crystal  symmetry  case  functional  remark  result
PdCoO2 delafossite  -  +2.4% strain along [11-20], no Poisson relaxation  DFT (PBE)  doubtful  density of states within about 0.2 eV of the Fermi level 0.220 states/eV per atom
ordered TiS0.5Se1.5  -  ultrathin sheet  RPBE  -  density of states within about 0.2 eV of the Fermi level 0.193 states/eV per atom
In2Te3  -  sheet  r2SCAN meta-GGA  doubtful  density of states within about 0.2 eV of the Fermi level 0.251 states/eV per atom
W-Ni-Al compound WNi2Al  Fm-3m  at 12 GPa  DFT (PBE)  -  density of states within about 0.2 eV of the Fermi level 0.630 states/eV per atom
AuCu3-type ScIn3  Pm-3m  -3.6% strain along [111], no Poisson relaxation  DFT (PBEsol)  -  density of states within about 0.2 eV of the Fermi level 0.485 states/eV per atom; uniaxial stress, positive in tension -4.421 GPa
lanthanum zirconium bromide (LaZrBr2)  R3m  -  DFT-LDA  doubtful: the average over energy may be far from the value at the Fermi level itself, and can even change the other way  density of states within about 0.2 eV of the Fermi level 1.114 states/eV per atom
FePt2Ni  P4/mmm  +3% biaxial strain in the (110) plane, other dimensions held  DFT (PBEsol)  doubtful  density of states within about 0.2 eV of the Fermi level 0.814 states/eV per atom; mean Fermi velocity 3.309 10⁵ m/s
Ba-Hg-Pb compound BaHgPb  C2/m  ε_biax = +4.5% in the (001) plane, all other strains zero  DFT (PBE)  doubtful  density of states within about 0.2 eV of the Fermi level 0.330 states/eV per atom
Ir  Im-3m  -  DFT-LDA  -  density of states within about 0.2 eV of the Fermi level 2.415 states/eV per atom; largest spin moment on one atom 0.000 μB; energy relative to the fcc structure 680.8 meV/atom
calcium germanide (CaGe2)  I4/mmm  -  r2SCAN meta-GGA  -  density of states within about 0.2 eV of the Fermi level 0.337 states/eV per atom; mean Fermi velocity 10.43 10⁵ m/s
PdPtNi2Si4  Pm  -  BLYP  -  density of states within about 0.2 eV of the Fermi level 0.303 states/eV per atom
PdSiC  F-43m  -  DFT-LDA  -  density of states within about 0.2 eV of the Fermi level 0.464 states/eV per atom; mean Fermi velocity 5.058 10⁵ m/s